Computed values

DFT (r2SCAN) run on amorphous 1:4:1 indium-gallium-zinc oxide, O atom (bonded to 2 Ga; to 3 Ga without the defect; 1.58 Å from the defect) at interstitial H (charge +1; as a hydroxyl; nearest metals Ga at 2.3 Å, Zn at 2.4 Å, Zn at 2.4 Å, Ga at 2.7 Å and Ga at 3.0 Å) (remark: such values missed their lab check; a learned potential made the glass; the sign means little, as η is near 1) finished: quadrupole coupling C_Q of ¹⁷O = 4.01 MHz, field-gradient asymmetry η = 0.99
DFT (r2SCAN) run on amorphous 3:1:2 indium-gallium-zinc oxide, O atom (bonded to 2 In and 2 Ga; 2.71 Å from the defect) at an O vacancy holding one H (charge +1; as H on metal; the missing O was bonded to 3 In and 1 Ga; nearest metals Ga at 1.9 Å, In at 2.2 Å, In at 2.3 Å, In at 2.7 Å and Zn at 3.0 Å) (remark: such values missed their lab check; a learned potential made the glass) finished: quadrupole coupling C_Q of ¹⁷O = 2.42 MHz, field-gradient asymmetry η = 0.80
LAK on r²SCAN geometries run on a-Ga-Zn-O (cation ratio Ga:Zn = 1:2), O atom (bonded to 1 Ga and 3 Zn at 1.89 to 2.09 Å), no defects, quench #7 (remark: such values missed their lab check; a learned potential made the glass) finished: quadrupole coupling C_Q of ¹⁷O = -1.92 MHz
DFT (r2SCAN) run on a-In-Zn-O (cation ratio In:Zn = 1:1), O atom (bonded to 3 In and 1 Zn; 3.54 Å from the defect) at interstitial H (charge -1; as a hydroxyl; nearest metals Zn at 2.3 Å, Zn at 2.5 Å, In at 2.8 Å, Zn at 3.3 Å and In at 3.3 Å) (remark: such values missed their lab check; a learned potential made the glass; it may ionize in a larger cell; metals trap two of the electrons, and in HSE06 such forms are almost never as stable as charge +1) finished: quadrupole coupling C_Q of ¹⁷O = 1.24 MHz, field-gradient asymmetry η = 0.26
DFT (r2SCAN) run on a-In-Ga-O (cation ratio In:Ga = 2:1), O atom (bonded to 4 In; 2.44 Å from the defect) at an O vacancy (charge +2; the missing O was bonded to 3 In and 1 Ga; nearest metals Ga at 1.8 Å, In at 2.1 Å, In at 2.1 Å, In at 2.6 Å and Ga at 3.8 Å) (remark: such values missed their lab check; a learned potential made the glass; includes a lasting rearrangement of the glass) finished: quadrupole coupling C_Q of ¹⁷O = -1.71 MHz, field-gradient asymmetry η = 0.82
LAK on r²SCAN geometries run on a-In-Ga-O (cation ratio In:Ga = 1:2), O atom (bonded to 2 In and 1 Ga; 2.99 Å from the defect) at interstitial H (charge +1; as a hydroxyl; nearest metals Ga at 2.5 Å, Ga at 2.6 Å, Ga at 2.8 Å, Ga at 2.9 Å and In at 3.1 Å) (remark: such values missed their lab check; a learned potential made the glass; includes a lasting rearrangement of the glass) finished: quadrupole coupling C_Q of ¹⁷O = 4.88 MHz
DFT (r2SCAN) run on a-In-Ga-O (cation ratio In:Ga = 1:1), O atom (bonded to 3 In and 1 Ga; to 4 In without the defect; 3.54 Å from the defect) at interstitial H (charge -1; as a hydroxyl; nearest metals Ga at 2.4 Å, Ga at 2.6 Å, Ga at 2.6 Å, In at 2.7 Å and In at 3.4 Å) (remark: such values missed their lab check; a learned potential made the glass; metals trap two of the electrons, and in HSE06 such forms are almost never as stable as charge +1) finished: quadrupole coupling C_Q of ¹⁷O = 3.17 MHz, field-gradient asymmetry η = 0.24
LAK on r²SCAN geometries run on amorphous In-Ga-Zn oxide (In:Ga:Zn = 2:1:2), O atom (bonded to 1 In and 3 Zn; 3.47 Å from the defect) at an O vacancy (charge 0; the missing O was bonded to 1 In, 1 Ga and 1 Zn; nearest metals Ga at 1.7 Å, Zn at 1.8 Å, Zn at 2.6 Å, In at 2.9 Å and Ga at 3.7 Å) (remark: such values missed their lab check; a learned potential made the glass) finished: quadrupole coupling C_Q of ¹⁷O = -2.09 MHz
LAK on r²SCAN geometries run on amorphous 3:2:1 indium-gallium-zinc oxide, O atom (bonded to 2 In and 1 Ga; 3.30 Å from the defect) at an O vacancy holding one H (charge -1; as H on metal; the missing O was bonded to 2 In and 1 Ga; nearest metals Ga at 1.9 Å, In at 2.3 Å, In at 2.3 Å, In at 3.3 Å and In at 3.5 Å) (remark: such values missed their lab check; a learned potential made the glass; it may ionize in a larger cell; metals trap two of the electrons, and in HSE06 such forms are almost never as stable as charge +1) finished: quadrupole coupling C_Q of ¹⁷O = -3.67 MHz
LAK on r²SCAN geometries run on amorphous In-Ga-Zn oxide (In:Ga:Zn = 5:1:6), O atom (bonded to 3 In and 1 Ga; 3.88 Å from the defect) at interstitial H (charge -1; as H on metal; nearest metals Zn at 1.6 Å, In at 2.0 Å, Zn at 2.4 Å, Zn at 2.6 Å and Zn at 3.2 Å) (remark: such values missed their lab check; a learned potential made the glass; usually not the lowest form at this charge; includes a lasting rearrangement of the glass) finished: quadrupole coupling C_Q of ¹⁷O = 1.87 MHz
DFT (r2SCAN) run on a-Ga-Zn-O (cation ratio Ga:Zn = 5:1), O atom (bonded to 2 Ga and 2 Zn; 2.60 Å from the defect) at an O vacancy with one H 3.9 Å away (charge +1; as H on metal; the missing O was bonded to 3 Ga; the metals nearest to the vacant site are Ga at 1.8 Å, Ga at 2.1 Å, Ga at 2.4 Å, Ga at 2.9 Å and Ga at 3.2 Å) (remark: such values missed their lab check; a learned potential made the glass) finished: quadrupole coupling C_Q of ¹⁷O = -3.44 MHz, field-gradient asymmetry η = 0.74
DFT (r2SCAN) run on amorphous 2:1:1 indium-gallium-zinc oxide, O atom (bonded to 1 In, 1 Ga and 1 Zn; 3.14 Å from the defect) at an O vacancy with one H 2.9 Å away (charge -1; as H on metal; the missing O was bonded to 2 In, 1 Ga and 1 Zn; the metals nearest to the vacant site are Ga at 1.6 Å, In at 1.9 Å, Zn at 2.3 Å, In at 2.3 Å and Zn at 3.0 Å) (remark: such values missed their lab check; a learned potential made the glass; it may ionize in a larger cell; metals trap two of the electrons, and in HSE06 such forms are almost never as stable as charge +1) finished: quadrupole coupling C_Q of ¹⁷O = 5.62 MHz, field-gradient asymmetry η = 0.78
HSE06 on r²SCAN geometries run on a-In-Ga-O (cation ratio In:Ga = 3:1), O atom (bonded to 3 In; to 2 In and 1 Ga without the defect; 3.06 Å from the defect) at interstitial H (charge +1; as a hydroxyl; nearest metals In at 2.4 Å, In at 2.6 Å, Ga at 2.8 Å, In at 2.8 Å and In at 3.0 Å) (remark: such values missed their lab check; a learned potential made the glass; includes a lasting rearrangement of the glass) finished: quadrupole coupling C_Q of ¹⁷O = 5.17 MHz
DFT (r2SCAN) run on amorphous Ga2O3, O atom (bonded to 3 Ga; 2.23 Å from the defect) at an O vacancy (charge +2; the missing O was bonded to 3 Ga; nearest metals Ga at 1.6 Å, Ga at 2.0 Å, Ga at 2.1 Å, Ga at 3.6 Å and Ga at 3.6 Å) (remark: such values missed their lab check; a learned potential made the glass; includes a lasting rearrangement of the glass) finished: quadrupole coupling C_Q of ¹⁷O = 6.42 MHz, field-gradient asymmetry η = 0.42
HSE06 on r²SCAN geometries run on amorphous 1:1:2 indium-gallium-zinc oxide, O atom (bonded to 1 Ga and 2 Zn; 3.01 Å from the defect) at an O vacancy (charge +2; the missing O was bonded to 2 In and 2 Zn; nearest metals Zn at 1.8 Å, In at 2.3 Å, In at 2.3 Å, Zn at 2.8 Å and Ga at 3.3 Å) (remark: such values missed their lab check; a learned potential made the glass; the sign means little, as η is near 1) finished: quadrupole coupling C_Q of ¹⁷O = 3.67 MHz
HSE06 on r²SCAN geometries run on a-In-Zn-O (cation ratio In:Zn = 1:5), O atom (bonded to 2 In and 2 Zn; 3.82 Å from the defect) at an O vacancy with one H 4.0 Å away (charge -1; as H on metal; the missing O was bonded to 4 Zn; the metals nearest to the vacant site are In at 1.9 Å, Zn at 2.0 Å, Zn at 2.0 Å, Zn at 2.0 Å and In at 3.2 Å) (remark: such values missed their lab check; a learned potential made the glass; it may ionize in a larger cell; metals trap two of the electrons, and in HSE06 such forms are almost never as stable as charge +1; the sign means little, as η is near 1) finished: quadrupole coupling C_Q of ¹⁷O = -2.93 MHz